Simulation summary

Task: estimate the PBEsol result for beta-gallium(III) oxide(100) (slab thickness = 6.0 Å).
Answer: ionization potential (IP) 7.10 eV

Q: What does HSE06@PBE give for a sheet of Ga2SeS (R3m) (3 layers) (remark: doubtful)?
A: The ionization potential (IP) is 5.54 eV.

Task: estimate the revTPSS result for the (100) surface plane of lanthanum copper oxyselenide (LaCuOSe) (P4/nmm) (slab thickness = 8.0 Å).
Answer: ionization potential (IP) 3.59 eV

Task: estimate the PBEsol result for a sheet of Cd2SbPS6 (remark: doubtful).
Answer: ionization potential (IP) 6.13 eV